Simulation summary

DFT-PBEsol predicts that Pr2CdTiO6 (space group Fm-3m) (on the lattice of Pr2CoTiO6) has an average nearest-neighbour interatomic distance of 2.004 angstrom and an avg. NN distance at the Cd site (6 neighbors) of 1.987 angstrom.

PW91 predicts that CuCrSeTe (space group P3m1, no. 156) has a calculated E_g of 0.00 eV.

DFT-PBE gives rocksalt lead monotelluride a crystallographic density D_x of 7.846 g/cc, an average nearest-neighbour interatomic distance of 3.284 angstrom, a lattice parameter along the a axis of 6.569 angstrom and an avg. NN distance at the Te site (6 neighbors) of 3.284 angstrom. When it is measured, the density is 8.25 g/cm³ (NaCl type, X-ray density from lattice constant) and a = 6.5 Å (cubic).

DFT-PBE gives GeSi2O6 (space group C2, no. 5) a lattice parameter along the a axis of 8.803 angstrom, a b-axis lattice constant of 5.001 angstrom, a c of 5.587 angstrom, a crystallographic density D_x of 3.036 g/cc, an average nearest-neighbour interatomic distance of 1.656 angstrom and an interaxial angle β in the conventional cell of 90.67 degrees.

HSE03 gives AlIn3O6 (space group R3) (+0.8% biaxial strain in the (0001) plane) a calculated E_g of 2.80 eV.

HSE06@PBE gives 2H-germanium carbide (under an applied pressure of 4.5 GPa) a calculated min. direct gap of 4.156 eV.

DFT-PBEsol gives Pr2ZnO4 (space group I4/mmm) a formation energy from the elements of -2.82 eV/atom.

DFT-PBE gives V2Te3 (space group R-3) a total magnetic moment per atom of 0.81 μB/atom.

DFT-PBEsol predicts that SrFe2ZrO6 (space group P4/mmm) (at 4 GPa) has a mean atomic volume of 10.0 Å³/atom.

DFT-r2SCAN predicts that Pb3SnS4 (space group Cmmm, no. 65) (under an applied pressure of 2 GPa) has a mean atomic volume of 25.1 Å³/atom.

LAK predicts that Al9CdMnMo (space group P-6m2, no. 187) has a DOS within ~0.4 eV of E_F of 0.409 states/eV per atom, a spin polarisation near the Fermi level of -15.88 % and a largest local spin magnetic moment μ_spin of 2.898 μB.

DFT-PBE gives Ga3CoDy (space group Pm-3m, no. 221) a mean atomic volume of 16.8 Å³/atom.

DFT-r2SCAN predicts that K4ZnAsP (space group R3m) (-1.5% uniaxial strain along [11-20]) has a calculated E_g of 1.22 eV.

optB88-vdW gives GaAl3P2As2 (space group P3m1) a direction-averaged hole mass m_h (harmonic mean) of 0.225 m_e.

DFT (LDA) predicts that CoSb6Se2 (space group P-62m, no. 189) has a mean atomic volume of 23.1 Å³/atom.

DFT-r2SCAN predicts that CuSnCdO3 (space group P4mm, no. 99) (remark: doubtful) has a DOS within ~0.4 eV of E_F of 0.234 states/eV per atom.